Crystal & Space group & Case & Method & Remark & Result & expt. \\
\hline
calcium telluride & P63/mmc & (10-12) facet & DFT-r2SCAN & - & E_surf 0.61 J m⁻² & - \\
mercury(I) iodide & P63/mmc & - & HSE06+D3 & - & E_f -0.27 eV per atom & Hg2I2 (tetragonal, I4/mmm): formation enthalpy = -121.3 kJ/mol, or -0.3143 eV/atom \\
Li2PdAu & Fm-3m & - & DFT-r2SCAN & - & G-modulus 21 GPa; tensile modulus 57 GPa & - \\
Bi6TeO12 & R-3 & temperature: 300 & Boltzmann equation in PET-MAD, on a structure that the potential relaxed and DFT didn't & - & mean lattice thermal conductivity κL at room temperature (BTE, machine learning potential) 2.27 W/mK; lattice thermal conductivity along the most conductive direction at room temperature from the Boltzmann transport equation with a machine-learned potential 3.37 W/mK; MLIP-BTE phonon thermal conductivity at room temperature, minimised over all directions 1.72 W/mK; anisotropy factor κ_lat(max)/κ_lat(min) at room temperature from the BTE with MLIP force constants 1.96; isotropic average of κl at room temperature in the absence of isotopic disorder (MLFF-based Boltzmann transport calculation) 2.27 W/mK; mean frequency-normalised phonon linewidth at room temperature from MLIP-based Boltzmann transport 3.43 % & - \\
NiPtS2Br2 & P-3m1 & - & DFT-HSE06 & - & calculated minimum vertical gap between the valence and conduction bands 2.12 eV & - \\
Ba2CuTeO6 & I4/mmm & - & r²SCAN+U & - & bulk modulus B0 121 GPa & - \\
AgCu2PSe4 & I-42m & temperature: 600, carriers: holes, doping: 19 & DFT-r2SCAN & - & AMSET peak σS² along the most favorable axis divided by σS² along the least favorable axis at equal p-type doping and 600 K 1.3; maximum p-type thermoelectric figure of merit at 600 K (assumed κL) 1.04; hole deformation potential Ξh 2.6 eV; AMSET input high-frequency relative permittivity 11.5; static permittivity entered in the AMSET transport calculation 13.3; polar phonon effective energy ħω_eff 21 meV & - \\
YInS2 & R-3m & - & r²SCAN+rVV10 & - & pressure dependence of the mean index of refraction d⟨n⟩/dP 36.56 10⁻³ per GPa; largest stress-optical coefficient 35.88 per TPa; maximum acousto-optic figure of merit M2 for longitudinal waves 77.73 10⁻¹⁵ s³/kg; largest Brillouin scattering figure of merit n⁷p²/ρv 4891 10⁻⁹ m² s/kg & - \\
Cu2Al3 & P-3m1 & - & DFT-r2SCAN & - & bulk modulus B0 118 GPa & - \\
PtGeS & P213 & - & DFT-HSE06 & - & HSE06 Fermi surface complexity factor for electrons 3.7; HSE06 conduction-band effective mass in the light-mass direction 1.94 mₑ; HSE06 conduction-band effective mass in the heavy-mass direction 1.94 mₑ; min[E_CB2(k) − E_CB1(k)] for k near the CBM (HSE06) 0.03 eV; assured electron complexity factor (HSE06) 3.7; assured DOS mass md* for electrons from HSE06 4.13 mₑ & - \\
LaNdRhIrO6 & P21 & (130) facet & DFT-r2SCAN & may be polar & E_surf 1.69 J m⁻² & - \\
GeNb2Te4 & P-1 & temperature: 300 & r²SCAN+rVV10 & - & phonon thermal conductivity along the c axis at room temperature from r2SCAN Boltzmann transport calculations 13.60 W/mK & - \\
Be2Mn2Al3Rh5Se16 & P2/m & (101) facet & DFT-r2SCAN & - & E_surf 0.70 J m⁻² & - \\
Sr2LaAlGe2O9 & C2/c & - & a photodiode's simulation (drift-diffusion, with HSE06's gap and AMSET on r²SCAN's bands) & - & efficiency-bandwidth product 0.00 GHz; QE at 248 nm 0.00 % & - \\
BaO3 & Aea2 & - & DD-RSH-CAM with spin-orbit coupling & - & calculated excess of the smallest direct bandgap over the fundamental bandgap at the DD-RSH-CAM level 0.00 eV & - \\
Ti3Ni2Al & Fd-3m & - & DFT-PBEsol & - & calculated energy band gap 0.00 eV & - \\